{"compound": "electron-impact polar dissociation of Co(O2CH) gas to O2CH⁻ + Co⁺", "method": "ωB97M-V//ωB97X-D3(BJ)", "remark": "not checked against measurements; the double hybrid and the other functionals disagree", "thermodynamic threshold energy at 0 K [eV]": 7.95}
{"compound": "α-quartz SiO2", "space_group": "P3221", "system": "P on O's site, net spin 1 μB at charge +2 and 2 μB at charge +1, in a metastable form at charge +1", "method": "HSE06", "remark": "it has rearranged away from the named sites; other motions may carry the capture; the carrier changes its orbital on the way; one vibration describes it poorly; such barriers missed their lab check, and real ones can be far lower", "non-radiative hole-capture barrier by Marcus theory, starting from charge state +1 [eV]": 0.01}
{"compound": "third intermediate in the aqueous cleavage of the Si-N bond of Si(NHSiH3)2F-NHSiH3 (a cluster model of silicon nitride) by HF with HCl", "system": "3 further explicit waters, etchant at 1 mol/L, its parts already together, associative path; at this point: adduct", "method": "ωB97M-V/SMD//B3LYP-D4", "Wiberg bond order (WBO) of the silicon–nitrogen bond to the leaving group": 0.46, "net atomic charge of the silicon centre from intrinsic atomic orbitals [e]": 1.83, "partial charge on the leaving nitrogen from intrinsic atomic orbital analysis [e]": -0.92, "Wiberg bond order (WBO) of the new silicon–oxygen bond": 0.43}
{"compound": "Al0.75Sc0.25N in the wurtzite structure with 4.17% C and 4.17% O anion substitution", "system": "no applied stress, one SQS realization with cell contents Al36Sc12C2N44O2, uniformly poled (one domain)", "method": "LDA", "remark": "not checked against measurements", "C11 [GPa]": 326, "C12 [GPa]": 163, "C13 [GPa]": 133, "C33 [GPa]": 216, "C44 [GPa]": 107}
{"compound": "organosilicate glass (SiCOH) with CH2 as a quarter of its bridges (modelled as Si32C16O48H32)", "system": "reaction Si-O + NH3 → Si-NH2 + H-O of one molecule with one Si-O bond, at one 1.62 Å bond picked for a low transition state, with the attacked Si bonded to 4 O, and the leaving O to 2 Si at an angle of 162° to the bond, with the molecule beside it, before it reacts", "method": "r2SCAN+rVV10", "remark": "the glass is a bond-switching model", "distance between the attacked Si and the leaving O [Å]": 1.66, "distance between the attacked Si and the N of the molecule [Å]": 2.11, "separation between the incoming molecule's N and the transferred H [Å]": 1.02, "r(leaving O···transferred H) [Å]": 2.59}
{"compound": "Ru(10-10) slab with a single Sb-for-Ru substitution at 4.6 Å depth", "method": "RPBE on rescaled rev-vdW-DF2 geometries", "remark": "the same calculation in rev-vdW-DF2 missed its lab check on pure metals", "ΔE_sub (Sb from SbH3(g) − 3/2 H2(g), Ru to Ru(s)) [eV]": -0.03}
{"compound": "dimerized Si(100)-(2×1) surface saturated with one H atom per dimer atom", "system": "reaction Mo(cht)(CO)3 → Mo(cht)(CO)2* + CO (Mo(cht)(CO)3 = tricarbonyl(cycloheptatriene)molybdenum), 1.18 nm² of surface per supercell", "method": "ωB97M-V//r2SCAN+rVV10", "remark": "not checked against measurements", "reaction energy to the adsorbed products, relative to the separated reactants [eV]": 0.10, "E(separated products) − E(separated reactants) [eV]": 0.22, "byproduct desorption energy, E_des [eV]": 0.12}
{"compound": "cleavage of the SbCl2(PH3)–Cl bond in gas-phase SbCl3(PH3)", "method": "ωB97M-V//ωB97X-D3(BJ)", "remark": "not checked against measurements", "D_0 [eV]": 3.36}
{"compound": "N dangling bond (backed by three Ga) near the interface of Si3N4 on the polar faces of Al0.25Ga0.75N", "system": "0.9 Å into the Al0.25Ga0.75N from interface 2, the N face, (000-1), of Al0.25Ga0.75N against Si3N4, total charge 0, reaction: N• + H2 → N-H + H", "method": "HISS", "remark": "one path at one site in one model; the released atom ends up bonded, not free; the start is hardly a minimum; not checked against measurements", "forward activation energy [eV]": 0.10, "ΔE_rxn [eV]": -1.09}
{"compound": "an isolated pair of neutral Hf and Pt atoms", "system": "lowest electronic state found, spin-unrestricted", "method": "scalar-relativistic LDA", "remark": "unlike r2SCAN's", "net number of unpaired spins at a separation of 0.45 Å": 0.00, "net number of unpaired spins at a separation of 1.4 Å": 0.00}
{"compound": "InCp adsorbed on hydroxylated wurtzite ZnO(10-10), with 3.0 terminal OH, 3.0 bridging OH and 3.0 H2O per nm²", "system": "molecular adsorption, coverage 0.75 nm⁻²", "method": "r2SCAN+rVV10", "remark": "not checked against measurements", "adsorbate binding energy E_b (more negative = stronger binding) [eV]": -0.55}
{"compound": "monoclinic (P21/c) ZrO2 with S on 3.12% of the anion sites", "system": "no applied stress or strain, modeled with a Zr32O62S2 cell", "method": "r2SCAN+rVV10", "beta angle of the monoclinic unit cell [deg]": 98.7, "cell volume divided by the number of cation sites [Å³]": 35.24}
{"compound": "bare Rh(111)", "system": "C atom (bonded to 3 H and N; one of 8 alike) of intact adsorbed Zr(NMe2)4, coverage 1.01 per nm²", "method": "RPBE ΔSCF on r2SCAN+rVV10 geometries", "remark": "not checked against measurements", "C 1s binding energy shift relative to C bonded to 3 H and N in gas-phase Zr(NMe2)4, with the work function of the adsorbate-free surface added [eV]": -0.45}
{"compound": "an O vacancy with added N near the interface of amorphous Al2O3 on amorphous InGaZnO4", "system": "2.4 Å into the amorphous InGaZnO4 from interface 1", "method": "HSE06", "remark": "one site in one model; a nearby site is lower; a lower state of another sort isn't counted; a lower structure may be missing; not checked against measurements", "E_bind of N (isolated-atom reference, positive = stable against loss of the atom), E_F at the amorphous InGaZnO4 CBM [eV]": 4.97}
{"compound": "interstitial N2 molecule in amorphous In-Ga-Zn oxide (In:Ga:Zn = 5:1:6)", "system": "at a site beside a void where it rests at charge 0 as an N2 molecule, with N bonded to Zn at 2.13 Å, and N bonded to In at 2.56 Å, Fermi level at the conduction band minimum, against N2 gas", "method": "DD-PBE0", "remark": "a learned potential made the glass; not checked against measurements; without dispersion; one site in one model", "defect formation energy, q = 0 [eV]": 1.39}
{"compound": "process HF + InCl2(NH2)(H2O) → NH3 + InFCl2(H2O) in the aqueous phase", "system": "in pure water, 1 M undissociated molecules, continuum solvation only", "method": "ωB97M-V/C-PCM//B3LYP-D4", "remark": "checked against only a few measurements", "ΔG_rxn at 25 °C [kJ mol⁻¹]": 15.5}